Calculated properties

formula	system	functional	remark	result
Si(100)-(2×1) with every dimer capped by one OH and one H, the OH groups aligned on one side of the row	Br atom (in HBr; bonded to H; accepting an H bond from O) of reacted HBr (split into Br (with no bond to the surface) and H (on O)), 0.85 nm⁻² coverage	PBEsol ΔSCF on r²SCAN+rVV10 geometries	not checked against measurements; other products may be lower	Br 3d5/2 binding energy shift relative to Br bonded to H in gas-phase HBr -4.49 eV
clean Ru(0001)	Br atom (bonded to Ti, and to Ru of the surface; one of 2 alike) of intact adsorbed TiBr4, 0.99 nm⁻² coverage	PBEsol ΔSCF on r²SCAN+rVV10 geometries	not checked against measurements; partly dissociated, with a bond stretched by over 18%	ΔEB(Br 3d5/2) relative to Ti-bonded Br in TiBr4 gas with the surface's pre-adsorption work function added -1.76 eV